DFT results

LAK predicts that 2H-silicon carbide in P63mc (remark: doubtful: it includes the strain energy of another functional's geometry) has a relative energy E_rel (reference: R3m structure) of 3.32 meV atom⁻¹.